Simulation summary

| compound | symmetry | system | functional | remark | result |
|---|---|---|---|---|---|
| bixbyite In2O3 | Ia-3, no. 206 | oxygen-site bromine (Br_O), total magnetization (μB): 1 for q = +2, 0 for q = +1 | HISS | such barriers missed their lab check, and real ones can be far lower | classical electron capture barrier at charge +2 from the configuration coordinate diagram 0.32 eV; Marcus electron-capture barrier, q = +2 0.40 eV |
| alpha-quartz SiO2 | P3221, no. 154 | silicon-site silver (Ag_Si), total magnetization (μB): 0 for q = -1, 1 for q = -2 | HSE06 | a lower electronic state was found; one vibration describes it poorly; such barriers missed their lab check, and real ones can be far lower | classical electron capture barrier at charge -1 from the configuration coordinate diagram 1.74 eV; Marcus electron-capture barrier, q = -1 0.66 eV; Eb (Marcus), hole capture, q = -2 1.89 eV |
| 4H-SiC | - | carbon-site chlorine complexed with interstitial fluorine (Cl_C–F_i), C_k site, net magnetic moment 0 μB when the charge is +2 and 1 μB when it is +1 | DD-r2SCAN | such barriers missed their lab check, and real ones can be far lower | classical hole capture barrier at charge +1 from the configuration coordinate diagram 1.40 eV; Eb (Marcus), hole capture, q = +1 1.31 eV |
| monoclinic InGaZnO4 | P2/m, no. 10 | gallium-site tin complexed with a missing indium atom (Sn_Ga–v_In), ordered-cation cell, In site, coordination number 6 (O), d_avg = 2.19 Å, M = 1 μB (q = -1), M = 0 μB (q = -2) | DD-r2SCAN | the same atoms are lower as another defect; from an extrapolated curve; such barriers missed their lab check, and real ones can be far lower | classical hole capture barrier at charge -2 from the configuration coordinate diagram 0.14 eV |
| tetragonal GeO2 | - | germanium-site cadmium (Cd_Ge), total magnetization (μB): 1 for q = -1, 0 for q = -2 | r2SCAN | such barriers missed their lab check, and real ones can be far lower | classical electron capture barrier at charge -1 from the configuration coordinate diagram 0.26 eV; Marcus electron-capture barrier, q = -1 0.32 eV; Eb (Marcus), hole capture, q = -2 0.02 eV |
| α-Al2O3 | - | aluminum-site niobium (Nb_Al), total magnetization (μB): 1 for q = +1, 2 for q = 0 | HISS | such barriers missed their lab check, and real ones can be far lower | classical electron capture barrier at charge +1 from the configuration coordinate diagram 1.73 eV; Marcus electron-capture barrier, q = +1 1.75 eV |
| Si | - | substitutional platinum dopant complexed with a substitutional sulfur dopant (Pt_Si–S_Si), spin-polarized, total moment 1 μB at charge state -1 and 0 μB at charge state -2, not the lowest-energy structure but a metastable one at charge state -1 | HISS | it has rearranged away from the named sites; one charge is never the lowest (negative U); such barriers missed their lab check, and real ones can be far lower | classical electron capture barrier at charge -1 from the configuration coordinate diagram 0.35 eV |
| AlN | - | aluminum-site arsenic (As_Al), total magnetization (μB): 1 for q = +1, 0 for q = 0 | DD-r2SCAN | one charge is never the lowest (negative U); one vibration describes it poorly; such barriers missed their lab check, and real ones can be far lower | classical hole capture barrier at charge 0 from the configuration coordinate diagram 1.92 eV; Eb (Marcus), hole capture, q = 0 0.64 eV |